DFT results

With HSE12, we obtain for zirconium monogermanide (Cmcm) (ε_biax = +1.5% in the (001) plane) an average volume per atom of 18.8 Å³ per atom.
With GGA-PBEsol, we obtain for Co2Cu5Ni (P2/m) an average volume per atom of 10.9 Å³ per atom.
With HSEsol, we obtain for V2Al (I4/mmm) an average volume per atom of 13.6 Å³ per atom.
With GGA-PBEsol, we obtain for La2MnCoSi6 (Amm2) an average volume per atom of 16.7 Å³ per atom.